Simulation summary

orthorhombic CsLi3Zn2Se4 (space group Imm2); DFT-r2SCAN; density 4.27 g/cm³; energy above competing phases 31 meV/atom; cohesive energy 3.05 eV/atom
cubic Rb3SiF7 (space group Pm-3m); DFT-r2SCAN; density 3.58 g/cm³; energy above competing phases 59 meV/atom; cohesive energy 4.45 eV/atom
orthorhombic NaCuZrS3 (space group Pnma); DFT-r2SCAN; density 3.87 g/cm³; energy above competing phases -17 meV/atom; cohesive energy 4.67 eV/atom
Mn2O3 (space group Fdd2); r2SCAN+U; density 5.18 g/cm³; vs expt.: Mn2O3 (bixbyite, Tl2O3 type, Ia-3): density = 5.032 g/cm³ (298 K, X-ray density)
monoclinic PdGeF8 (space group C2); DFT-r2SCAN; density 4.69 g/cm³; energy above competing phases 26 meV/atom; cohesive energy 3.42 eV/atom
hexagonal ZrRuSi (space group P-62m); DFT-r2SCAN; density 7.69 g/cm³; energy above competing phases 10 meV/atom; cohesive energy 6.54 eV/atom; states at Fermi level 0.43 per eV per atom
Li2CuCl4 (space group C2/m); DFT-r2SCAN; density 2.71 g/cm³; energy above competing phases 10 meV/atom; cohesive energy 3.24 eV/atom
tetragonal BeMnF4 (space group I4_1/a); DFT-r2SCAN; density 3.97 g/cm³; energy above competing phases 23 meV/atom; cohesive energy 4.93 eV/atom